formula; space group; method; ΔEf [eV/atom]
orthorhombic Mg₂GeO₄; Imma; DFT (r2SCAN); -2.52